Simulation summary

HfTa2Te6 in C2/m, under 1 GPa / r²SCAN+D3(BJ) / maximum first-shell bond length around hafnium: 2.850 Å / volume strain ε_V: -2.890 %
In3AlP4 in R-3m, -3% uniaxial strain along [0001] / OFR2 / electronic DOS in a window of about ±0.2 eV centered on the Fermi energy: 0.466 states/eV per atom
AgPd4Sn in F-43m / SevenNet-l3i5 (machine-learned potential) / formation energy from the elements: -0.11 eV per atom
6H-SiC in P63mc, +0.75% shear deformation between [1-100] and [11-20] / optB88-vdW / direction-averaged hole mass m_h (harmonic mean): 0.649 m0; vs observed: SiC (6H, P63mc): hole mass = 1 m_e (p-type, Hall measurements)
TaW2 in P63/mmc / SevenNet-0 (machine-learned potential) / bulk elastic modulus: 249 GPa
C24H20ClNO2Te2 in P-1 / r²SCAN+D3(BJ) / G_Hill: 2.48 GPa / VRH Young's modulus: 6.77 GPa / polycrystalline Poisson's ratio ν (Hill average): 0.363
AgCuZnSiSe4 in I-4 / optPBE-vdW / calculated band-gap energy: 0.15 eV
CrNi5 in Cmmm / MGGAC / net magnetic moment μ: 0.83 μB/atom
Cr2As in Fm-3m / DFT (r2SCAN) (remark: not the ground state; doubtful) / highest zone-center phonon frequency of the computed cell: 285.9 1/cm
Ta3Pd in Cmcm / DFT (r2SCAN) / calculated band-gap energy: 0.00 eV
SrMg2Ag2 in I4/mmm / DFT-PBEsol / bulk elastic modulus: 45 GPa
Hf3Zr3GeSi2 in P-62m / PET-OMat-S (machine-learned potential) / single-crystal elastic constant C44: 75.96 GPa / polycrystalline Poisson's ratio ν (Hill average): 0.302 / aggregate compressional wave velocity V_P: 4.850 km/s / transverse elastic wave velocity in the polycrystal: 2.584 km/s / Debye characteristic temperature from elastic data: 318.9 K
C7H6N2 in P21, under 1 GPa / DFT (LDA) (remark: doubtful) / effective mass of electrons: 3.11 m0
Sc3Ga2Al3P8 in Cmm2, ε_biax = -0.8% in the (001) plane / DFT (LDA) / effective mass of electrons: 0.32 m0
Ti7W5 in Cmmm, +3% biaxial strain in the (001) plane / DFT-PBEsol / volume: 16.4 Å³ per atom
SnSiC4N8 in P-43m / hybrid DFT (HSE06) / calculated band-gap energy: 5.23 eV
Li2TlGaSe4 in Ama2 / DFT (LDA) (remark: doubtful: it includes the strain energy of another functional's geometry) / formation energy from the elements: -0.71 eV per atom
Fe3CoNi4 in C2/m, using the Fe3CoPd4 cell parameters / DFT-PBEsol / mean NN distance: 2.613 Å / mean bond length between the Ni site and its 12 nearest neighbours: 2.643 Å
PrMnTiSn2 in I-4m2 / MACE-MPA-0 (machine-learned potential) / G_Hill: 30.11 GPa / VRH Young's modulus: 78.79 GPa / single-crystal elastic constant C11: 88.69 GPa / single-crystal elastic constant C12: 60.18 GPa / single-crystal elastic constant C13: 48.50 GPa / single-crystal elastic constant C33: 127.9 GPa
Co3Al2Se6 in R3, spins up-up-down / hybrid DFT (HSE06) / maximum atom-resolved spin moment: 2.412 Bohr magnetons
Co2Pb3 in P-4c2 / DFT-PBEsol (remark: doubtful) / net magnetic moment μ: 0.29 μB/atom
SrRuS3 in Pnma / DFT (r2SCAN) (remark: doubtful) / bulk elastic modulus: 84 GPa
CaAgPb2 in P4/nmm / vdW-DF-cx / volume: 25.8 Å³ per atom
GaBPAs in R3m, +2.4% (0001) biaxial strain, out-of-plane dimension fixed / hybrid DFT (HSE06) / frequency of the lowest Γ-point optical mode (negative values denote imaginary frequencies): 107.3 1/cm